Simulation summary

AlNi in Pm-3m, No. 221, free-standing 0.61 nm thick (110) film, 3-layer slab at 300 K, current in the [001] direction / PBEsol on rescaled r2SCAN geometries (remark: not checked against measurements) / ballistic conductance per width G/W at -0.2 eV relative to the Fermi level 7.86 G₀/nm / ballistic conductance per width G/W at -0.1 eV relative to the Fermi level 8.35 G₀/nm / ballistic conductance per width G/W at +0.1 eV relative to the Fermi level 9.87 G₀/nm / ballistic conductance per width G/W at +0.2 eV relative to the Fermi level 9.09 G₀/nm
Ir in Fm-3m, No. 225, free-standing 0.67 nm thick (111) film, 3 layers of atoms, upper face decorated with ordered chlorine adatoms (7.8 nm⁻²), J ∥ [1-21], T = 300 K / r2SCAN (remark: not checked against measurements; the adsorbed atoms are so close that they probably repel and overlap) / ballistic Landauer conductance per width 14.0 G₀/nm / ballistic electrical conductance divided by cross-section area 1.63 ×10¹⁵ S/m² / ballistic conductance per unit area relative to bulk 0.818 / ratio of electrical conductivity to that of the bulk for a common constant relaxation time 0.624 / G_bal/G_bal,clean along the same crystal direction 0.795
Rh in Fm-3m, No. 225, free-standing 1.1 nm thick (111) film, 5 layers of atoms, upper face decorated with ordered oxygen adatoms (8 nm⁻²), J ∥ [10-1], T = 300 K / RPBE on rescaled r2SCAN geometries (remark: not checked against measurements; functionals differ widely on its moments) / ballistic conductance per width G/W at -0.2 eV relative to the Fermi level 21.5 G₀/nm / ballistic conductance per width G/W at -0.1 eV relative to the Fermi level 23.0 G₀/nm / ballistic conductance per width G/W at +0.1 eV relative to the Fermi level 19.9 G₀/nm / ballistic conductance per width G/W at +0.2 eV relative to the Fermi level 19.0 G₀/nm
Mo in Im-3m, free-standing 2.23 nm thick (110) film, 10 atomic layers, 300 K, current along [1-1-1] / PBEsol on rescaled r2SCAN geometries (remark: not checked against measurements) / ballistic Landauer conductance per width 38.2 G₀/nm / ballistic electrical conductance divided by cross-section area 1.34 ×10¹⁵ S/m² / ballistic conductance per unit area relative to bulk 1.03 / ratio of electrical conductivity to that of the bulk for a common constant relaxation time 0.881
Cu in Fm-3m, No. 225, free-standing 1.24 nm thick (111) film, 6 layers of atoms, upper face decorated with ordered hydrogen adatoms (9 nm⁻²), J ∥ [1-21], T = 300 K / PBEsol on rescaled r2SCAN geometries (remark: not checked against measurements) / ballistic conductance per width G/W at -0.2 eV relative to the Fermi level 13.4 G₀/nm / ballistic conductance per width G/W at -0.1 eV relative to the Fermi level 14.1 G₀/nm / ballistic conductance per width G/W at +0.1 eV relative to the Fermi level 13.9 G₀/nm / ballistic conductance per width G/W at +0.2 eV relative to the Fermi level 13.9 G₀/nm